Simulation summary

According to harmonic transition-state theory on optB88-vdW//rev-vdW-DF2, the reaction Ir(C2H5)(CO)3* + H* → Ir(CO)3* + C2H6* on Ir(111) (remark: the same calculation in rev-vdW-DF2 missed its lab check on barriers; the barrier may be far too high, as the path may not begin at the reactant's lowest pose; only an estimate, as no saddle converged) has a log10 of the backward rate constant in site⁻¹ s⁻¹ at 300 °C and unit coverages of 1.4.